{"compound": "ZrTe (zirconium monotelluride)", "space_group": "P4/nmm, #129", "system": "biaxially strained by +2.4% in the (001) plane", "method": "r2SCAN+D3(BJ)", "remark": "doubtful", "unit cell dimension c [Å]": 6.878}